Computed values

When an O atom (bonded to 1 Ga and 2 Zn at 1.84 to 1.91 Å) (the higher in coupling of 2 such) in low-density amorphous InGaZnO4 (5.53 g/cm³) (sample 3, generated by quenching, no defect introduced) is calculated with HSE06 on r²SCAN geometries (remark: such values missed their lab check; a learned potential made the glass), the quadrupole coupling C_Q of ¹⁷O is 5.24 MHz.